Simulation summary

Formula; Space group; Case; Theory; Remark; Result
gamma′-AlCo₃; -; (001) in-plane biaxial strain of -1.5%; PBEsol+DMFT; -; "maximum long-time d-shell magnetic moment in the paramagnetic phase 0.579 Bohr magnetons; max. instantaneous d moment 1.511 Bohr magnetons; ratio of the quasiparticle effective mass to the band mass 1.956"
Pt6Mn5Al; C2/m; -; PBEsol+DMFT; not the ground state; "maximum long-time d-shell magnetic moment in the paramagnetic phase 3.753 Bohr magnetons; max. instantaneous d moment 3.881 Bohr magnetons"
VIrCoGa; F-43m; -; PBEsol+DMFT; -; "maximum long-time d-shell magnetic moment in the paramagnetic phase 1.298 Bohr magnetons; max. instantaneous d moment 1.836 Bohr magnetons"
corundum-type V2O3; R-3c; +2% uniaxial strain along [11-20]; PBEsol+DMFT; -; "maximum long-time d-shell magnetic moment in the paramagnetic phase 1.653 Bohr magnetons; max. instantaneous d moment 2.068 Bohr magnetons; ratio of the quasiparticle effective mass to the band mass 4.965"
ordered SnVS₀.₅Se₃.₅; P3m1; -; PBEsol+DMFT; -; "maximum long-time d-shell magnetic moment in the paramagnetic phase 0.798 Bohr magnetons; max. instantaneous d moment 1.986 Bohr magnetons; ratio of the quasiparticle effective mass to the band mass 1.586"
SrMnSeO₆; P312; using the SrMnSO₆ cell parameters; PBEsol+DMFT; -; "maximum long-time d-shell magnetic moment in the paramagnetic phase 2.899 Bohr magnetons; max. instantaneous d moment 3.110 Bohr magnetons"
PdInF6; P-1; -2.4% uniaxial strain along [100]; PBEsol+DMFT; -; "maximum long-time d-shell magnetic moment in the paramagnetic phase 0.894 Bohr magnetons; max. instantaneous d moment 1.153 Bohr magnetons"
SnMoS₂Se₂; Pm; -; PBEsol+DMFT; -; "maximum long-time d-shell magnetic moment in the paramagnetic phase 0.296 Bohr magnetons; max. instantaneous d moment 1.851 Bohr magnetons; ratio of the quasiparticle effective mass to the band mass 1.193"